The (11-20) facet of C2Si (P3m1) (4.4 Å slab) was studied in SCAN (remark: doubtful: it includes the strain energy of another functional's geometry), where its surface energy equals 2.21 J/m2.

Within DFT-PBEsol, the (010) facet of Pb2Bi2Te5 (Cm) (9.5 Å slab) is found to have an electron affinity of 4.53 eV.